Calculated properties

## AgInS₂ (Amm2, orthorhombic)
PET-OMAD-S (machine-learned potential) results
E − E(Pmn21 ordering): 14.98 meV/atom